When monoclinic Cs2VTe3 (C2/m) is calculated with r2SCAN+rVV10, the V/N is 43.8 Å³/atom. We ran r2SCAN on cubic NaPrPtSn (F-43m) and found that its V/N is 21.6 Å³/atom. When rhombohedral Cs4Au2(CN)Cl (R3m) is calculated with r2SCAN+rVV10, the V/N is 32.4 Å³/atom. When tetragonal thallium pertechnetate (TlTcO4) (I41/a) is calculated with r2SCAN, the V/N is 17.9 Å³/atom. When tetragonal SrFe2Se4 (I422) is calculated with r2SCAN, the V/N is 26.1 Å³/atom. When orthorhombic Li9Mn2N2Cl7 (Immm) is calculated with r2SCAN, the V/N is 15.6 Å³/atom. When orthorhombic Hf3Fe4Si4 (Immm) (no spin) is calculated with PBE, the V/N is 14.0 Å³/atom. We ran r2SCAN+rVV10 on Dy3AgC (Pm-3m) and found that its V/N is 22.9 Å³/atom. We ran r2SCAN on Hf4Sb2H (P4mm) (no spin) and found that its V/N is 18.9 Å³/atom. We ran r2SCAN on orthorhombic Li2Ni3CuB3 (C222) and found that its V/N is 9.7 Å³/atom. When Ba2Ir2CdIn3 (Cm) is calculated with r2SCAN, the V/N is 26.1 Å³/atom. When orthorhombic VOs2 (Pnma) is calculated with r2SCAN, the V/N is 13.8 Å³/atom. When cubic ZrMnSb (F-43m) is calculated with r2SCAN, the V/N is 21.1 Å³/atom. We ran r2SCAN+rVV10 on HgPtCl6 (R-3) and found that its V/N is 22.9 Å³/atom. We ran r2SCAN on rhombohedral LuNpN2 (R-3m) and found that its V/N is 14.2 Å³/atom. We ran PBE on ErIrPtSi2 (P4/nmm) and found that its V/N is 17.0 Å³/atom.